DFT results

compound & symmetry & system & method & result \\
\hline
ZnGe2I6 & #164 & - & r2SCAN+rVV10 & bulk modulus 19 GPa \\
La7Rh6 & P63/m & - & r²SCAN & modulus of rigidity 21 GPa; elastic modulus 56 GPa \\
LuCuSe2 & Pnma & - & r²SCAN & hydrogenic donor binding energy 52.5 meV; effective Bohr radius of a hydrogenic donor 9.0 Å; static dielectric constant for point-charge screening 15.2 \\
SrSiAs2 & #122 & - & r²SCAN & V/N 25.5 Å3/atom \\
Hf4U2NaP7 & #187 & - & r²SCAN & theoretical density 8.43 g/cm3; cohesive energy of the solid 5.65 eV/atom; total density of states (TDOS) at EF 0.372 per eV per atom \\
Nb4CuNa3O12(001) & #2 & - & the study of adsorption in HSE06 (starting from r2SCAN's structures) & adsorption energy E_ads of CO calculated with the HSE06 hybrid functional -0.92 eV; adsorption energy E_ads of H2O calculated with the HSE06 hybrid functional -0.45 eV; HSE06 adsorption energy difference (CO minus H2O) -0.47 eV \\
KLa3Te4 & R-3m & (01-15) surface & r2SCAN+rVV10 & surface energy 0.59 J m⁻² \\
WZr2Sc5N8 & #12 & - & r²SCAN & theoretical band gap 0.00 eV \\
RhMn11Se12 & #12 & - & r2SCANh & net magnetization 0.17 μ_B/atom \\
Al7Ni2Mn7 & #25 & - & r²SCAN & theoretical density 5.37 g/cm3; energy relative to the most stable decomposition products 67 meV/atom; cohesive energy of the solid 3.88 eV/atom; total density of states (TDOS) at EF 0.43 per eV per atom \\
Pt7Ni3(510) & #12 & - & r²SCAN & electron work function 5.29 eV \\
Ni13Ca2Sr2 & #166 & - & r²SCAN & formation enthalpy -0.01 eV/atom \\